Within LDA, aluminum substituting for silicon (site 1 of 2) in ScSi$_{2}$TaO$_{8}$ (I$\bar{4}$m2, tetragonal) (16.7% Al-doped) (remark: doubtful: the moment doesn't fit the electron count, so bands are partly filled on this k-mesh) is found to have a theoretical maximum bandgap in the neighbourhood of the Fermi energy of 3.498 eV and a theoretical energy of the lowest unoccupied state relative to the highest occupied state of 0.000 eV.